DFT results

amorphous form of InGaZnO<sub>4</sub>, In atom (bonded to 6 O; 3.44 Å from the defect) at interstitial H (charge +1; as a hydroxyl; nearest metals In at 2.5 Å, Ga at 2.6 Å, Ga at 2.7 Å, Zn at 2.7 Å and In at 3.0 Å) | LAK on r2SCAN geometries (remark: such values missed their lab check, which had only other elements; a learned potential made the glass) | quadrupole coupling constant C_Q of ¹¹⁵In: 163 MHz